First-principles data

compound & space group & theory & remark & result \\
\hline
Ti₂Pt₂GeSi & #160 & GGA-PBEsol & - & elastic constant C13 113.3 GPa; elastic constant C33 295.1 GPa; elastic constant C44 61.21 GPa; Poisson's ratio (Hill average) 0.324; longitudinal speed of sound in a polycrystal 5.264 km/s; transverse speed of sound in a polycrystal 2.684 km/s \\
Ga2Al4P3Sb3 & P-4m2 & GGA-PBEsol & - & elastic constant C13 49.18 GPa; elastic constant C33 101.0 GPa; elastic constant C44 45.54 GPa; Poisson's ratio (Hill average) 0.267; Vickers hardness (empirical estimate) 5.561 GPa; longitudinal speed of sound in a polycrystal 5.372 km/s \\
In₄Se₃S & #160 & LDA & - & elastic constant C13 15.45 GPa; elastic constant C33 35.45 GPa; elastic constant C44 10.90 GPa; Poisson's ratio (Hill average) 0.273 \\
CsLiCdSe2 & I-4m2 & GGA-PBEsol & - & elastic constant C13 14.25 GPa; elastic constant C33 35.89 GPa; elastic constant C44 12.92 GPa; Poisson's ratio (Hill average) 0.244; longitudinal speed of sound in a polycrystal 3.000 km/s; transverse speed of sound in a polycrystal 1.744 km/s \\
BaIn2PbCl6 & R3 & GGA-PBEsol & - & elastic constant C13 13.38 GPa; elastic constant C33 11.12 GPa; elastic constant C44 5.32 GPa; Poisson's ratio (Hill average) 0.390; longitudinal speed of sound in a polycrystal 2.222 km/s; transverse speed of sound in a polycrystal 0.943 km/s \\
BaCuInSn & #160 & GGA-PBEsol & - & elastic constant C13 31.70 GPa; elastic constant C33 58.76 GPa; elastic constant C44 26.14 GPa; Drude plasma energy (mean over directions) 3.326 eV; Drude plasma energy (in the basal plane) 3.783 eV; Drude plasma energy (along c) 2.139 eV \\
Co₂Pt₂CuAl & #99 & GGA-PBEsol & - & elastic constant C13 184.3 GPa; elastic constant C33 221.4 GPa; elastic constant C44 138.9 GPa; largest spin moment on one atom 1.922 μB; Poisson's ratio (Hill average) 0.313; longitudinal speed of sound in a polycrystal 4.998 km/s \\
MgLu₂Zn & #123 & vdW-DF2 & - & elastic constant C13 42.75 GPa; elastic constant C33 53.99 GPa; elastic constant C44 41.72 GPa; Poisson's ratio (Hill average) 0.293; longitudinal speed of sound in a polycrystal 3.268 km/s; transverse speed of sound in a polycrystal 1.768 km/s \\
Ta2MoLi & P4/mmm & GGA-PBEsol & - & elastic constant C13 85.91 GPa; elastic constant C33 225.7 GPa; elastic constant C44 51.10 GPa; Drude plasma energy (mean over directions) 5.546 eV; Drude plasma energy (in the basal plane) 5.676 eV; Drude plasma energy (along c) 5.277 eV \\
CsKNa₂S₂ & #99 & GGA-PBEsol & - & elastic constant C13 19.24 GPa; elastic constant C33 34.36 GPa; elastic constant C44 7.88 GPa; Poisson's ratio (Hill average) 0.308; longitudinal speed of sound in a polycrystal 3.675 km/s; transverse speed of sound in a polycrystal 1.935 km/s \\
AgZr₂Al & #123 & LDA & - & elastic constant C13 101.8 GPa; elastic constant C33 184.2 GPa; elastic constant C44 88.15 GPa; Poisson's ratio (Hill average) 0.309; longitudinal speed of sound in a polycrystal 5.163 km/s; transverse speed of sound in a polycrystal 2.713 km/s \\
Al₄TeSeS₂ & #160 & HSE06+D3(BJ) & - & elastic constant C13 13.50 GPa; elastic constant C33 44.72 GPa; elastic constant C44 11.69 GPa; Poisson's ratio (Hill average) 0.249 \\
LaCu₂InO₄ & #164 & HISS+SOC & - & elastic constant C13 94.14 GPa; elastic constant C33 276.2 GPa; elastic constant C44 13.98 GPa; Poisson's ratio (Hill average) 0.395; longitudinal speed of sound in a polycrystal 5.255 km/s; transverse speed of sound in a polycrystal 2.188 km/s \\
PdSnS2 & R-3m & GGA-PBEsol & - & elastic constant C13 78.92 GPa; elastic constant C33 118.5 GPa; elastic constant C44 44.11 GPa; Drude plasma energy (mean over directions) 6.141 eV; Drude plasma energy (in the basal plane) 6.122 eV; Drude plasma energy (along c) 6.178 eV \\
LaPdGa & #187 & GGA-PBEsol & - & elastic constant C13 63.48 GPa; elastic constant C33 70.90 GPa; elastic constant C44 22.93 GPa; Drude plasma energy (mean over directions) 4.754 eV; Drude plasma energy (in the basal plane) 4.976 eV; Drude plasma energy (along c) 4.274 eV \\
InGa4Al2P7 & R3m & GGA-PBEsol & - & elastic constant C13 42.16 GPa; elastic constant C33 166.0 GPa; elastic constant C44 40.82 GPa; Poisson's ratio (Hill average) 0.261; Vickers hardness (empirical estimate) 7.040 GPa; longitudinal speed of sound in a polycrystal 6.188 km/s \\
HgSnSe & #156 & optPBE-vdW & - & elastic constant C13 14.04 GPa; elastic constant C33 13.78 GPa; elastic constant C44 7.61 GPa; Poisson's ratio (Hill average) 0.340; longitudinal speed of sound in a polycrystal 1.923 km/s; transverse speed of sound in a polycrystal 0.947 km/s \\
Zr₃FeZn₂ & #123 & GGA-PBEsol & - & elastic constant C13 103.9 GPa; elastic constant C33 159.5 GPa; elastic constant C44 25.79 GPa; largest spin moment on one atom 0.920 μB; Poisson's ratio (Hill average) 0.373; longitudinal speed of sound in a polycrystal 4.821 km/s \\
Au₂AgIn & #139 & GGA-PBEsol & - & elastic constant C13 124.3 GPa; elastic constant C33 142.9 GPa; elastic constant C44 37.39 GPa; Drude plasma energy (mean over directions) 8.626 eV; Drude plasma energy (in the basal plane) 8.655 eV; Drude plasma energy (along c) 8.569 eV \\
Nb₂Ta & #12 & GGA-PBEsol & doubtful: it relaxed to a cell whose proportions differ from the given one's by over 8% & elastic constant C13 148.6 GPa; elastic constant C33 274.2 GPa; elastic constant C44 35.43 GPa; Poisson's ratio (Hill average) 0.390; longitudinal speed of sound in a polycrystal 4.657 km/s; transverse speed of sound in a polycrystal 1.976 km/s \\
AgCuAl₂S₄ & #121 & GGA-PBEsol & - & elastic constant C13 71.25 GPa; elastic constant C33 104.5 GPa; elastic constant C44 34.86 GPa; Poisson's ratio (Hill average) 0.356; longitudinal speed of sound in a polycrystal 5.623 km/s; transverse speed of sound in a polycrystal 2.662 km/s \\
Au₂SiSb & #160 & GGA-PBEsol & - & elastic constant C13 94.78 GPa; elastic constant C33 159.4 GPa; elastic constant C44 14.16 GPa; Drude plasma energy (mean over directions) 7.087 eV; Drude plasma energy (in the basal plane) 7.347 eV; Drude plasma energy (along c) 6.537 eV \\
MgHg3S4 & I-42m & GGA-PBEsol & - & elastic constant C13 53.45 GPa; elastic constant C33 70.84 GPa; elastic constant C44 24.26 GPa; Poisson's ratio (Hill average) 0.376; longitudinal speed of sound in a polycrystal 3.570 km/s; transverse speed of sound in a polycrystal 1.593 km/s \\
ZnSnSbBi & #160 & LDA & - & elastic constant C13 27.48 GPa; elastic constant C33 75.09 GPa; elastic constant C44 18.13 GPa; Poisson's ratio (Hill average) 0.324; longitudinal speed of sound in a polycrystal 3.210 km/s; transverse speed of sound in a polycrystal 1.639 km/s \\